Simulation summary

Task: estimate the harmonic transition-state theory on RPBE//rev-vdW-DF2 result for the dissociation of adsorbed HCl into adsorbed Cl and H on Si-terminated TaSi2(10-12).
Answer: log10 of the rate constant of the forward reaction in s⁻¹ at 200 °C 10.2, log10 of the rate constant of the forward reaction in s⁻¹ at 300 °C 10.4, log10 of the rate constant of the forward reaction in s⁻¹ at 400 °C 10.6, common logarithm of the rate constant of the back reaction in s⁻¹ per site, at 300 °C and unit coverages 2.2 and common logarithm of the reaction probability per molecule striking the surface from the gas at 300 °C -3.9

Q: What does r2SCAN+rVV10 + harmonic transition-state theory on rescaled rev-vdW-DF2 geometries and vibrations give for B diffusing outward at the Mo(110) surface (areal density 1.8 B atoms/nm², from the strongest binding site no more than 2.15 Å below the surface to the strongest one on it) (remark: not checked against measurements)?
A: The decadic logarithm of the 200 °C rate coefficient in s⁻¹ is 7.4, the decadic logarithm of the 300 °C rate coefficient in s⁻¹ is 8.4 and the decadic logarithm of the 400 °C rate coefficient in s⁻¹ is 9.2.

Q: What does binary-encounter-Bethe (BEB) theory on Hartree-Fock orbitals with an ωB97M-V threshold give for gaseous Nb(NMe2)2 (name: bis(dimethylamido)niobium) (remark: not checked against measurements; Hartree-Fock's electronic state may differ from DFT's)?
A: The maximum total EI cross section is 21.4 Å² and the electron ionization (EI) cross-section peak energy is 72 eV.

Task: estimate the LAK + Boltzmann transport with a constant mean free path result for Os4Al13 [C2/m] (r2SCAN structure, axes b < c < a) (remark: not checked against measurements).
Answer: three-axis-averaged transverse orbital Δρ/ρ(0) at Bℓ = 100 T nm (ℓ the mean free path) 2.0 %, three-axis-averaged transverse orbital Δρ/ρ(0) at Bℓ = 1000 T nm (ℓ the mean free path) 49 %, orbital magnetoresistance with field parallel to current (average of three axes, B times mean free path = 100 T nm) 0.94 % and orbital magnetoresistance with field parallel to current (average of three axes, B times mean free path = 1000 T nm) 20 %